Simulation summary

Compound; Space group; System; Method; Result
LaMg₂TaN₄; P3₁21; temperature: 300; DFT (r2SCAN); "maximum over directions of the r2SCAN lattice thermal conductivity (LTC) at room temperature 3.26 W/m-K; isotope-pure κ_ph at room temperature, averaged over directions (BTE, r2SCAN) 3.01 W/m-K; Γ_4ph/Γ_total of heat-carrying phonons at room temperature (r2SCAN, BTE) 9.0 %; Λ_50 at room temperature (phonon BTE, r2SCAN) 45.0 nm; lattice contribution to the thermal conductivity along a at room temperature (Boltzmann transport, r2SCAN functional) 2.87 W/m-K; phonon thermal conductivity along b at room temperature from r²SCAN Boltzmann transport calculations 2.87 W/m-K"
Ag₅Zn₄Al; R3̄m; -; DFT (r2SCAN); calculated band gap E_g 0.00 eV
Na₂CuAsS₄; Pc; -; r2SCAN+rVV10; calculated smallest direct gap 1.56 eV
YZrFe4; F-43m; -; DFT (r2SCAN); bulk modulus 118 GPa